At the BEEF-vdW on rescaled rev-vdW-DF2 geometries level, a single Mg_Ru defect on a site 2.3 Å under the stepped (10-15) surface of Ru (remark: the same calculation in rev-vdW-DF2 missed its lab check on pure metals) shows a substitution energy (Mg taken from solid Mg, Ru returned to solid Ru) of 0.27 eV and a segregation energy (from the like site 3.9 Å deep, negative if this site is favored) of -0.14 eV.